wurtzite AlN (space group P63mc), Ca on Al's site next to Zn on Al's site, charge +1, spin 3/2, about Cs symmetry by r2SCAN on HSE06 geometries (remark: a state with opposed spins is lower; the ground state is unsure) → sum of Al atomic spin populations -0.01 electrons, sum of Ca atomic spin populations 0.12 electrons, sum of N atomic spin populations 2.84 electrons, sum of Zn atomic spin populations 0.05 electrons
α-Al2O3 (space group R-3c), Ga on Al's site next to La on Al's site, charge +2, spin 1, about C1 symmetry by HSE06 hybrid DFT → sum of Al atomic spin populations -0.03 electrons, sum of Ga atomic spin populations -0.01 electrons, sum of La atomic spin populations 0.04 electrons, sum of O atomic spin populations 2.00 electrons